Within r2SCAN, C$_3$Cs$_2$O$_9$Sr$_2$ in #199 is found to have a number of electrons in occupied 5p states per Cs atom of 5.9, a VBM-referenced center of mass of the occupied Cs 5p partial DOS of -6.93 eV, a number of electrons in occupied 2p states per C atom of 1.4, a VBM-referenced center of mass of the occupied C 2p partial DOS of -5.66 eV, a number of electrons in occupied 2p states per O atom of 4.9 and a VBM-referenced center of mass of the occupied O 2p partial DOS of -2.76 eV.

Within r2SCAN+rVV10, Rb3YSc2Se6 in C2/m is found to have a number of electrons in occupied 4p states per Rb atom of 6.0, a VBM-referenced center of mass of the occupied Rb 4p partial DOS of -10.81 eV, a number of electrons in occupied 4d states per Y atom of 1.8, a number of electrons in occupied 3d states per Sc atom of 1.6, a number of electrons in occupied 4p states per Se atom of 4.9 and a VBM-referenced center of mass of the occupied Se 4p partial DOS of -1.77 eV.

Within r2SCAN, Ag$_2$RuY$_8$ in #12 is found to have a number of electrons in occupied 4d states per Y atom of 2.1, a barycentre of the filled part of the Y 4d band referenced to the Fermi energy of -1.26 eV, a number of electrons in occupied 4d states per Ru atom of 7.5, a barycentre of the filled part of the Ru 4d band referenced to the Fermi energy of -1.93 eV, a number of electrons in occupied 4d states per Ag atom of 9.7 and a barycentre of the filled part of the Ag 4d band referenced to the Fermi energy of -5.18 eV.

Within r2SCAN, AlHfTiZn in #99 is found to have a number of electrons in occupied 3p states per Al atom of 2.4 and a barycentre of the filled part of the Al 3p band referenced to the Fermi energy of -3.09 eV.

PuS$_3$Tl$_3$ in #11 was studied in r2SCAN+rVV10, where its number of electrons in occupied 3p states per S atom equals 4.5 and its VBM-referenced center of mass of the occupied S 3p partial DOS equals -3.04 eV.

AlGe$_5$Y$_5$ in #63 was studied in r2SCAN, where its number of electrons in occupied 4d states per Y atom equals 2.1, its barycentre of the filled part of the Y 4d band referenced to the Fermi energy equals -2.08 eV, its number of electrons in occupied 3p states per Al atom equals 2.1, its barycentre of the filled part of the Al 3p band referenced to the Fermi energy equals -3.38 eV, its number of electrons in occupied 4s states per Ge atom equals 1.3 and its barycentre of the filled part of the Ge 4s band referenced to the Fermi energy equals -8.78 eV.

Within r2SCAN+U, CaCrF6 in Fm-3m is found to have a number of electrons in occupied 3d states per Cr atom of 3.6, a VBM-referenced center of mass of the occupied Cr 3d partial DOS of -3.36 eV, a number of electrons in occupied 2p states per F atom of 5.6 and a VBM-referenced center of mass of the occupied F 2p partial DOS of -2.96 eV.

Within r2SCAN, Au$_3$Ga$_2$Sn in #51 is found to have a number of electrons in occupied 5d states per Au atom of 9.6, a barycentre of the filled part of the Au 5d band referenced to the Fermi energy of -5.04 eV, a number of electrons in occupied 4s states per Ga atom of 1.4, a barycentre of the filled part of the Ga 4s band referenced to the Fermi energy of -6.32 eV, a number of electrons in occupied 4p states per Ga atom of 2.1 and a barycentre of the filled part of the Ga 4p band referenced to the Fermi energy of -3.91 eV.

Within r2SCAN, LaRhZn2 in Cmcm is found to have a number of electrons in occupied 3d states per Zn atom of 10 and a barycentre of the filled part of the Zn 3d band referenced to the Fermi energy of -7.18 eV.

Within r2SCAN+U, CaFeP2O7 in P-1 is found to have a number of electrons in occupied 3d states per Fe atom of 6.2, a VBM-referenced center of mass of the occupied Fe 3d partial DOS of -3.28 eV, a number of electrons in occupied 3p states per P atom of 1.1, a VBM-referenced center of mass of the occupied P 3p partial DOS of -6.99 eV, a number of electrons in occupied 2p states per O atom of 5.1 and a VBM-referenced center of mass of the occupied O 2p partial DOS of -4.63 eV.

Within r2SCAN+rVV10, C$_8$H$_8$CuN$_6$O$_4$ in #14 is found to have a number of electrons in occupied 2p states per N atom of 3.5, a VBM-referenced center of mass of the occupied N 2p partial DOS of -5.48 eV, a number of electrons in occupied 1s states per H atom of 0.6 and a VBM-referenced center of mass of the occupied H 1s partial DOS of -7.04 eV.

Within r2SCAN, AgPbRhF6 in P42nm is found to have a number of electrons in occupied 4d states per Ag atom of 9.9, a VBM-referenced center of mass of the occupied Ag 4d partial DOS of -1.40 eV, a number of electrons in occupied 6s states per Pb atom of 1.9, a VBM-referenced center of mass of the occupied Pb 6s partial DOS of -6.04 eV, a number of electrons in occupied 6p states per Pb atom of 0.6 and a VBM-referenced center of mass of the occupied Pb 6p partial DOS of -5.22 eV.

Ga$_2$Mg$_3$Zn$_4$ in #12 was studied in r2SCAN, where its number of electrons in occupied 3d states per Zn atom equals 10, its barycentre of the filled part of the Zn 3d band referenced to the Fermi energy equals -7.82 eV, its number of electrons in occupied 4s states per Ga atom equals 1.6, its barycentre of the filled part of the Ga 4s band referenced to the Fermi energy equals -6.75 eV, its number of electrons in occupied 4p states per Ga atom equals 3.7 and its barycentre of the filled part of the Ga 4p band referenced to the Fermi energy equals -3.10 eV.

Within r2SCAN, Au$_3$SiY$_4$ in #25 is found to have a number of electrons in occupied 4d states per Y atom of 2.0, a barycentre of the filled part of the Y 4d band referenced to the Fermi energy of -2.32 eV, a number of electrons in occupied 5d states per Au atom of 9.5, a barycentre of the filled part of the Au 5d band referenced to the Fermi energy of -5.20 eV, a number of electrons in occupied 3p states per Si atom of 3.3 and a barycentre of the filled part of the Si 3p band referenced to the Fermi energy of -2.16 eV.

Within r2SCAN+rVV10, AgNpS$_4$Y in #74 is found to have a number of electrons in occupied 4d states per Ag atom of 9.8, a VBM-referenced center of mass of the occupied Ag 4d partial DOS of -2.71 eV, a number of electrons in occupied 4d states per Y atom of 1.7, a number of electrons in occupied 6d states per Np atom of 2.3, a number of electrons in occupied 5f states per Np atom of 3.9 and a VBM-referenced center of mass of the occupied Np 5f partial DOS of -0.78 eV.

Within r2SCAN+rVV10, Bi$_3$LaMg in #57 is found to have a number of electrons in occupied 5d states per La atom of 2.2, a number of electrons in occupied 4f states per La atom of 0.2, a barycentre of the filled part of the La 4f band referenced to the Fermi energy of -1.52 eV, a number of electrons in occupied 6s states per Bi atom of 1.8, a barycentre of the filled part of the Bi 6s band referenced to the Fermi energy of -10.99 eV and a number of electrons in occupied 6p states per Bi atom of 3.6.

Pb2SCl2 in P-3m1 was studied in r2SCAN+rVV10, where its number of electrons in occupied 6s states per Pb atom equals 2.0, its VBM-referenced center of mass of the occupied Pb 6s partial DOS equals -6.59 eV, its number of electrons in occupied 6p states per Pb atom equals 1.4, its number of electrons in occupied 3p states per S atom equals 4.8, its VBM-referenced center of mass of the occupied S 3p partial DOS equals -1.71 eV and its number of electrons in occupied 3p states per Cl atom equals 5.4.

Within r2SCAN+rVV10, C$_{36}$H$_{20}$Fe$_4$O$_{12}$P$_2$S$_2$ in #2 is found to have a number of electrons in occupied 3p states per P atom of 3.0, a VBM-referenced center of mass of the occupied P 3p partial DOS of -3.39 eV, a number of electrons in occupied 2p states per O atom of 4.4, a VBM-referenced center of mass of the occupied O 2p partial DOS of -6.20 eV, a number of electrons in occupied 3p states per S atom of 4.1 and a VBM-referenced center of mass of the occupied S 3p partial DOS of -3.19 eV.

C$_{14}$H$_6$Cl$_2$CuN$_2$O$_8$ in #2 was studied in r2SCAN+rVV10, where its number of electrons in occupied 2p states per N atom equals 1.8, its VBM-referenced center of mass of the occupied N 2p partial DOS equals -8.07 eV, its number of electrons in occupied 1s states per H atom equals 0.7, its VBM-referenced center of mass of the occupied H 1s partial DOS equals -6.02 eV, its number of electrons in occupied 3p states per Cl atom equals 5.0 and its VBM-referenced center of mass of the occupied Cl 3p partial DOS equals -3.13 eV.

Within r2SCAN+rVV10, ZnInSbF6 in P3 is found to have a number of electrons in occupied 3d states per Zn atom of 10, a VBM-referenced center of mass of the occupied Zn 3d partial DOS of -5.46 eV, a number of electrons in occupied 5s states per In atom of 1.8, a VBM-referenced center of mass of the occupied In 5s partial DOS of -1.00 eV, a number of electrons in occupied 5p states per In atom of 0.5 and a VBM-referenced center of mass of the occupied In 5p partial DOS of -4.31 eV.

Within r2SCAN+rVV10, C$_{22}$H$_{30}$N$_4$O$_2$ in #2 is found to have a number of electrons in occupied 2p states per N atom of 3.2 and a VBM-referenced center of mass of the occupied N 2p partial DOS of -5.01 eV.

Within r2SCAN+rVV10, C$_{20}$H$_{22}$Mo$_2$N$_2$O$_8$ in #2 is found to have a number of electrons in occupied 2p states per C atom of 2.5, a VBM-referenced center of mass of the occupied C 2p partial DOS of -6.54 eV, a number of electrons in occupied 2p states per O atom of 4.7 and a VBM-referenced center of mass of the occupied O 2p partial DOS of -5.65 eV.

LaPdSn3 in I4mm was studied in r2SCAN, where its number of electrons in occupied 5s states per Sn atom equals 1.4, its barycentre of the filled part of the Sn 5s band referenced to the Fermi energy equals -7.56 eV, its number of electrons in occupied 5p states per Sn atom equals 2.6 and its barycentre of the filled part of the Sn 5p band referenced to the Fermi energy equals -3.29 eV.

RbBaCrS4 in P21/m was studied in r2SCAN+rVV10, where its number of electrons in occupied 3p states per S atom equals 4.8 and its barycentre of the filled part of the S 3p band referenced to the Fermi energy equals -2.66 eV.